r²SCAN run on Ca2MgTaO6 (P21/c) finished: elastic constant (C11) = 228 GPa, elastic constant (C12) = 88.9 GPa, elastic constant (C13) = 98.0 GPa, elastic constant (C22) = 230 GPa, elastic constant (C23) = 96.8 GPa, elastic constant (C33) = 212 GPa
HSE06 run on K4RhO5 (I4) finished: computed least direct gap = 2.13 eV
r²SCAN run on ScTiNb (P4/nmm) finished: field gradient Vzz (Sc) = -1.22 ×10²¹ V/m², field gradient's asymmetry (Sc) = 0.09, quadrupole coupling size (Sc) = 6.49 MHz, highest NQR line (Sc) = 1.39 MHz, field gradient Vzz (Ti) = 1.64 ×10²¹ V/m², field gradient's asymmetry (Ti) = 0.21
r²SCAN run on TmO(OH) (P21/m) finished: formation energy = -2.95 eV per atom
r2SCAN+U run on NaPb2PuBr8 (P-1) finished: other spins edge below the valence band top = 0.31 eV, other spins edge above the conduction band bottom = 1.37 eV
r2SCAN+rVV10 run on BaRhPdBi2 (P21/m) finished: interband ε2 (3 eV) = 7.2, interband ε2 (5 eV) = 7.5
r2SCAN+rVV10 run on HfHSeBr (R3m) finished: electron density of states mass = 3.0 m_e, effective density of conduction states at 300 K = 1.3e+20 per cm³, distance to the next conduction band = 0.43 eV, hole mass = 0.73 m_e, hole density of states mass = 3.2 m_e, effective density of valence states at 300 K = 1.4e+20 per cm³
r2SCAN+rVV10 run on La3SnS2 (Immm) finished: elastic constant (C11) = 121 GPa, elastic constant (C12) = 20.6 GPa, elastic constant (C13) = 69.2 GPa, elastic constant (C22) = 158 GPa, elastic constant (C23) = 17.6 GPa, elastic constant (C33) = 117 GPa